Rh(111) (clean surface), surface Rh atom (bonded to 9 Rh, and to Cl of the adsorbate; 0.1 Å above the adsorbate-free surface's top heavy atom) beside intact adsorbed SiMe3Cl, coverage 1.01 per nm² by PBEsol ΔSCF on r²SCAN+rVV10 geometries (remark: its lab check passed, but had no case like this; at best metastable, as a reacted form is lower) => core-level Rh 3d5/2 binding energy (from the Fermi level, calibrated to one measured line) 306.92 eV, core-level Rh 3d5/2 binding-energy shift (relative to the substrate's own line) -0.30 eV
Mo(110) (clean surface), C atom (bonded to H, O and 2 C) of intact adsorbed AlMe2(OiPr), coverage 0.89 per nm² by r²SCAN+rVV10 (remark: at best metastable, as a reacted form is lower) => bond length C-H 1.11 Å, bond length C-O 1.46 Å, bond length C-C 1.51 Å, height above the adsorbate-free surface's top heavy atom 2.9 Å
a-Ga2O3, O atom (neighbours Ga at 1.83 Å (which has 4 O), Ga at 1.92 Å (3 O), Ga at 1.94 Å (4 O); 2.78 Å from the defect) at an O vacancy holding one H (charge 0; as H on metal; the missing O was bonded to 3 Ga; nearest metals Ga at 1.8 Å, Ga at 1.9 Å, Ga at 2.1 Å, Ga at 3.1 Å and Ga at 3.3 Å) by HSE06 on r²SCAN geometries (remark: a learned potential made the glass; this form is never the stable one in HSE06) => net s spin on the atom (in its PAW sphere) 0.005 electrons, net p spin on the atom (in its PAW sphere) 0.033 electrons
H-terminated Si(001)-(2×1) with a single C atom as the dimer partner of the first atom, reaction H* + H* → H2(g) (recombinative desorption) at neighbouring atoms of two dimers in one row (Si-H and Si-H), 2.36 nm² cell by r²SCAN+rVV10 => zero-point correction to the activation barrier -0.11 eV, zero-point correction to the reaction energy (to the separated products) -0.17 eV
gas-phase dissociative ionization e⁻ + B(allyl)Cl2 → B(allyl)Cl + Cl⁺ + 2 e⁻ by B2GP-PLYP-D3(BJ)//ωB97X-D3(BJ) (remark: not checked against measurements) => thermochemical threshold energy at 0 K 17.46 eV
amorphous SiOCN (hydrogen content 11 at.%, cell composition Si40O40N18C10H14), reaction Si-N + NH3 → Si-NH2 + H-N of one molecule with one Si-N bond, at one 1.75 Å bond picked for a low transition state and for a low product, with the attacked Si bonded to 2 O and 2 N, and the leaving N to 3 Si at angles of 125° and 126° to the bond by PBE0-D3(BJ) on r²SCAN+rVV10 geometries (remark: the glass is a bond-switching model) => calculated gap of the cell at Γ (before the molecule comes) 6.04 eV, calculated gap of the cell at Γ (with the molecule beside it, before it reacts) 6.04 eV, calculated gap of the cell at Γ (at the transition state) 6.05 eV, calculated gap of the cell at Γ (in the product) 6.04 eV
bare Cu(111) slab, reaction Hf(NMe2)4 → C8H23HfN4* + H* (by C-H scission; Hf(NMe2)4 = tetrakis(dimethylamido)hafnium) at a full inhibitor layer of (dimethylamino)dimethyl(octyl)silane (bound by SiMe2(nOct)(NMe2) → SiC12H28N* + ½ H2; 1.3 per nm²), less one molecule per cell,, 1.48 nm² cell by r²SCAN+rVV10 => Bader charge of the reacting C atom at the transition state 0.60 e, Bader charge of the reacting H atom at the transition state -0.26 e
electron-attachment-induced fragmentation of vapor-phase CHF2Br into CHF2⁻ and neutral Br by ωB97M-V//ωB97X-D3(BJ) (remark: not checked against measurements) => thermochemical threshold energy at 0 K 2.17 eV
amorphous ternary oxide containing gallium and zinc in a mole ratio of 2 to 1, Ga atom (bonded to 4 O at 1.82 to 1.85 Å), defect-free, quenched sample 2 by DFT (r2SCAN) (remark: such values missed their lab check; a learned potential made the glass) => quadrupole coupling C_Q of ⁷¹Ga 17.5 MHz, field-gradient asymmetry η 0.51
a-InGaZnO4 (6.9 OH/nm²), C atom (in C3H9Si; bonded to 3 H and Si; one of 3 alike) of the adsorbed product of the step O-H* + SiMe3(NMe2) → O-SiMe3* + HNMe2, coverage 0.86 per nm² by r²SCAN+rVV10 (remark: one small patch, and a learned potential made the glass; the surface is metastable, as it has a lower form; the product may have lower forms) => bond length C-H 1.09 Å, bond length C-Si 1.87 Å, height above the adsorbate-free surface's top heavy atom 1.3 Å
Si36F8O68 model of FSG (SiOF) containing 7 atom % F, reaction Si-F + HF → Si-F + HF of one molecule with one Si-F bond, at one 1.58 Å bond picked as typical, with the attacked Si bonded to F at 1.58, O at 1.60, O at 1.60 and O at 1.61 Å, and the leaving F to 1 Si by r²SCAN+rVV10 (remark: not checked against measurements; the glass is a bond-switching model) => energy of the molecule beside the bond before it reacts (relative to the free gas and the empty glass) -0.44 eV
a parallel bilayer of BN with its upper layer shifted 5/12 of the cell's long diagonal from Ab Ab stacking, under a vertical pressure of 1 GPa, sites lettered from the bottom, anions in capitals, Ab Bc is at 1/3 by r²SCAN+rVV10 (remark: not checked against measurements) => energy (enthalpy) relative to Ab Bc stacking 3.18 meV per unit cell, interlayer spacing between the facing atomic planes 3.229 Å, electrostatic potential step (vacuum above minus below) 98.0 mV
polar orthorhombic (Pca21) HfO2 with Sc on 12.5% of the cation sites and compensating vacancies on 3.12% of the O sites, stress-free, one quasi-random Hf28Sc4O62 cell by DFT (r2SCAN) (remark: not checked against measurements) => mean optical permittivity 4.64
amorphous organosilicate dielectric (SiCOH) averaging 0.67 methyl groups per silicon atom (simulated as Si27C18O45H54), reaction Si-CH3 + HBr → Si-Br + CH4 of one molecule with one Si-CH3 bond, at one 1.85 Å bond picked for a low transition state, with the attacked Si bonded to 3 O and 1 C, and the leaving C to 3 H and 1 Si at angles of 110°, 111° and 112° to the bond by r²SCAN+rVV10 (remark: barely checked against measurements; the glass is a bond-switching model; probably about 0.2 eV too low, to judge by coupled cluster on molecules) => transition-state energy (relative to the free gas and the empty glass) 1.19 eV, activation barrier (from the molecule's lowest state beside the bond) 1.54 eV
a-Al2O3 (7.2 OH/nm²), reaction O-H* + Si3H8 → O-SiH(SiH3)2* + H2, 1.11 nm² cell, gas at 10 Pa by transition-state theory on r²SCAN+rVV10 (remark: not checked against measurements; one patch of a glass that a learned potential made; other bonds change too; the slab has a lower form) => Arrhenius activation energy of desorption of the gaseous product (250 °C) 0.03 eV, log10 of the prefactor of desorption of the gaseous product in s⁻¹ (250 °C) 13.3, log10 of the rate constant of desorption of the gaseous product in s⁻¹ (250 °C) 13.0
the gas-phase dissociative ionization e⁻ + RuOCl2 → RuOCl⁺ + Cl + 2 e⁻ by B2GP-PLYP-D3(BJ)//ωB97X-D3(BJ) (remark: not checked against measurements; a ground state's spin is unsure) => thermochemical threshold energy at 0 K 12.55 eV
Ru_Ti in Al3Ti(110) (Al-terminated, site depth 4.0 Å) by rev-vdW-DF2 => height of Ru above the clean surface's top atoms -4.07 Å, displacement of Ru from the lattice site 0.04 Å, distance from Ru to the nearest Al 2.63 Å, Bader charge of Ru -2.17 e, largest displacement of a host atom 0.10 Å
scission of surface-bound CHCCHCHC into surface-bound CCHCHC and CH on Ru(10-11) by rev-vdW-DF2 (remark: not checked against measurements) => reaction energy (each species adsorbed separately) -1.01 eV
amorphous phase of In-Ga-Zn-O with 1:2:1 cation stoichiometry, In atom (neighbours O at 2.07, 2.07, 2.13, 2.22, 2.40 and 2.47 Å; nearest metal Ga at 3.11 Å; 4.64 Å from the defect) at an O vacancy (charge +1; the missing O was bonded to 1 In and 2 Ga; nearest metals Ga at 1.6 Å, Ga at 2.8 Å, In at 2.8 Å, In at 2.9 Å and Zn at 3.2 Å) by LAK on r²SCAN geometries (remark: a learned potential made the glass; this form is never the stable one in HSE06) => net s spin on the atom (in its PAW sphere) 0.004 electrons, net p spin on the atom (in its PAW sphere) 0.000 electrons, net d spin on the atom (in its PAW sphere) 0.000 electrons
polar orthorhombic (Pca21) ZrO2 with Y on 6.25% of the cation sites, Ga on 6.25% of the cation sites and compensating vacancies on 3.12% of the O sites, stress-free, one quasi-random Zr28Y2Ga2O62 cell, single domain, axis 1 the long one and 3 along the polarization as counted from fluorite by r²SCAN+rVV10 (remark: not checked against measurements) => elastic constant C44 63 GPa, elastic constant C55 58 GPa, elastic constant C66 93 GPa
gas-phase reaction Hf(CH3)2Cp2 + SiF(OSiH3)3 → Hf(CH3)Cp2F + Si(CH3)(OSiH3)3, second reactant: a molecular model of a fluoride; surface modeled: silica by PW6B95-D3(BJ)//ωB97X-D3(BJ) (remark: not checked against measurements) => activation enthalpy at 298 K (from separated reactants, singlet path) 65.4 kJ/mol
anatase (TiO2), molybdenum at an interstitial site by DD-RSH-CAM (remark: a lower state may be missing; less sure for a partly filled d or f shell; an unsure finite-size correction; this method missed its lab check) => transition level above valence band (+6/+5) 2.16 eV, transition level below conduction band (+6/+5) 2.50 eV
Co (P63/mmc), free-standing 0.93 nm diameter [10-10] nanowire, 28 atoms per repeat, 300 K, current along the wire by r²SCAN on rescaled PBEsol geometries (remark: not checked against measurements) => ballistic conductance 7.88 G₀, ballistic conductance per cross-sectional area 0.881 ×10¹⁵ S/m², ratio to the bulk's ballistic conductance per area 0.856, ratio to the bulk's conductivity (at the same constant relaxation time) 0.731, share of the ballistic conductance in the majority spin channel 57 %
wurtzite AlN (P63mc), Bi on Al's site, neutral, averaged over directions by HSE06 (partly with r²SCAN force constants) + T-matrix and Boltzmann transport (remark: the same calculation in r2SCAN missed its lab check) => lattice thermal conductivity at 300 K (1e17 defects/cm³) 335 W/(m K), lattice thermal conductivity at 300 K (1e18 defects/cm³) 311 W/(m K), lattice thermal conductivity at 300 K (1e19 defects/cm³) 233 W/(m K), lattice thermal conductivity at 300 K (1e20 defects/cm³) 95.2 W/(m K), lattice thermal conductivity at 300 K (1e21 defects/cm³) 21.7 W/(m K)
gaseous ZnMe(nPr), name: methyl(propyl)zinc by ωB97X-D3(BJ) => Hirshfeld charge on the Zn atom 0.47 e, Hirshfeld charge on the methyl ligand -0.24 e, Hirshfeld charge on the propyl ligand -0.23 e
gaseous Ru(NH2)⁺, quintet, cation of: amidoruthenium by ωB97M-V//ωB97X-D3(BJ) => electronic energy of the triplet relative to the quintet 0.25 eV
AlH2(CH3) adsorbed on Al-terminated θ-CuAl2(001) by rev-vdW-DF2 (remark: this method missed its lab check on binding energies) => harmonic free energy of adsorption at 10 Pa (200 °C) -0.57 eV, harmonic free energy of adsorption at 10 Pa (300 °C) -0.31 eV, harmonic free energy of adsorption at 10 Pa (400 °C) -0.05 eV
product complex of the gas-phase reaction HfCpCl3 + SiH(OSiH3)3 → HfHCpCl2 + SiCl(OSiH3)3, singlet; second reactant: a molecular model of a hydride; surface modeled: silica by ωB97M-V//ωB97X-D3(BJ) (remark: not checked against measurements) => enthalpy at 298 K relative to the separated reactants 37.7 kJ/mol
amorphous In-Ga oxide (In:Ga = 1:5), hydroxyl's O at interstitial H (charge +1) by HSE06 ΔSCF on r²SCAN geometries (remark: a learned potential made the glass; some sites include a lasting rearrangement of the glass) => scatter (1σ) of the core-level O 1s binding-energy shift (over 8 sites) 0.23 eV
gaseous tris(tert-butoxo)bismuth (Bi(OtBu)3), Bi atom (bonded to 3 O), isolated molecule by r²SCAN+rVV10 => shortest bond length Bi-O 2.05 Å, longest bond length Bi-O 2.09 Å
monoclinic (P21/c) HfO2 with Si on 6.25% of the cation sites, clamped to the polar phase's (111) plane at -1% biaxial strain, in its own lowest orientation, one quasi-random Hf30Si2O64 cell by r²SCAN+rVV10 (remark: not checked against measurements; the monoclinic phase is strongly distorted) => energy relative to the polar Pca21 film -10.2 meV per formula unit
boron interstitial at the coincident-site interface joining Al3Sc(111) to the O-terminated α-quartz-type SiO2(0001) face, one solute atom per 0.87 nm², matched at 3:4 surface cells, rotated by 30°, SiO2 strained by 1.7% and 1.7% by RPBE (remark: the same calculation in r2SCAN missed its lab check; an idealized interface, with no sites tried inside the SiO2; the partner has distorted; a lower structure may exist; the conductor would break within itself first; the fracture surfaces are metastable; the bare oxygen-rich face may have a lower form) => Rice-Wang change in the work of separation per solute atom (negative if embrittling) (solute on the Al3Sc fracture surface) 0.48 eV